Computed values

Compound, Space group, Case, Functional, Remark, Result
Ba₃Cu₆SiGe₂, "C2/m, No. 12", (001)-plane biaxial strain: +0.75%, DFT-r2SCAN, doubtful, energy relative to the unstrained cell 1.460 meV/atom
KNaBeGeCl₆, "R3, No. 146", (0001)-plane biaxial strain: +2%, PET-OMat-S+D3(BJ) (machine-learned potential), -, volume 27.7 Å³ per atom